Simulation summary

* thermal ALD of ScSi on Sc/Si-terminated ScSi(010) (axes c < a < b) from Sc(MeCp)3, then Si2H6, doses: 10 Pa for 2 s then 100 Pa for 10 s, with 5 s purges: a mean-field microkinetic model on rev-vdW-DF2 (worse than guessing on published processes) (remark: this model missed its lab check; the model has no silicide that is richer in Si; growth from the precursor alone may be false; the precursor already loosens a ligand as it lands; the model has no sink for the precursor's carbon, so any that stays limits growth; no growth of ScSi; that may be false, as this functional puts deposition too far uphill) net GPC (Sc, 100 °C) 0.00 atoms/nm²